Computed values

## Mg24S32TiZn7 in Pm-3m, No. 221
DFT-PBEsol results
remark: the magnetic order is undecided
net moment: 0.02 μB per atom

## ZrTiIn2Si3Te in Cmcm
r2SCAN+rVV10 results
shear modulus: 43 GPa
Young's modulus: 105 GPa

## bismuth pentafluoride in I4/m, No. 87
DFT-HSE06 results
calculated least direct gap: 4.40 eV
calculated band gap with spin-orbit coupling: 4.12 eV

## Nb3O6Sr in P6_322, No. 182
DFT-r2SCAN results
volume: 14.1 Å³ per atom

## NVZr in P4/nmm, No. 129, H_i
DFT-r2SCAN results
binding energy of one added H atom: 0.43 eV
volume that one added H atom takes up: 1.7 Å³
change of the cell's net moment with one H atom added: 0.00 μB

## hexagonal ditantalum nitride in P-31m, No. 162, Ru in dilute solid solution
DFT-r2SCAN results
heat of solution of Ru on Ta's site: 1.86 eV
heat of solution of Ru on Ta's site at saturation: 2.33 eV
change of volume by one atom of Ru on Ta's site: -2.2 Å³
binding energy of Ru on Ta's site with a vacancy: 1.20 eV

## CuLi2Rb3Sb2 in R-3m, No. 166
r2SCAN+rVV10 results
density: 3.99 g/cm³
energy above competing phases: 103 meV/atom
cohesive energy: 2.37 eV/atom

## Mn3B in Cmcm, (021) surface
DFT-r2SCAN results
work function: 4.03 eV

## Ba15Ir4O45Sc16 in C2/m, No. 12
DFT-r2SCAN results
density: 6.26 g/cm³
energy above competing phases: 49 meV/atom
cohesive energy: 6.28 eV/atom

## LuTe3Y in R3m, No. 160
HSE06+D3 results
calculated band gap: 1.18 eV

## AlMn2Si in I4/mmm, No. 139
DFT-r2SCAN results
net moment: 0.00 μB per atom

## O13P2TiW2 in P2_1, No. 4
r2SCAN+U results
calculated band gap: 0.43 eV

## As8CuPd3 in R-3, No. 148, compare: mixture
PBEsol against the same mixture relaxed again results
energy in PBEsol above the mixture of its competing phases: 27 meV per atom

## O6TiZr2 in P4_2/mnm, No. 136
DFT-r2SCAN results
electronic permittivity by r2SCAN: 5.34

## Au5Cu2 in C2/c, No. 15, (010) face
DFT-r2SCAN results
remark: perhaps lowered by a distortion
surface energy: 0.95 J/m²

## Mg2Ni12P7 in P-6, No. 174
DFT-r2SCAN results
bulk modulus: 179 GPa